{"formula": "Hf3Ti2Se10", "sg": "C2/m", "case": "sheet, 1 layer", "xc": "HSE06+D3", "mean NN distance [Å]": 2.593, "distance between the outermost atomic planes [Å]": 3.173, "lattice parameter a [Å]": 3.674, "cell length b [Å]": 31.68}
{"formula": "Ag3In4Sn", "sg": "P3m1", "case": "neutral N interstitial, 32-atom cell", "xc": "r2SCAN meta-GGA", "largest atomic shift in the host crystal [Å]": 0.330}
{"formula": "Zr10AlSnSb4", "sg": "I422", "xc": "PET-MAD-S 1.6 (machine-learned potential)", "enthalpy of formation [eV/atom]": -0.77}
{"formula": "(110)-oriented Au4Ca5Ge surface", "sg": "P4/mmm, #123", "case": "10.0 Å thick", "xc": "r2SCAN+SOC", "remark": "doubtful: it includes the strain energy of another functional's geometry", "surface energy σ [J/m²]": 0.72}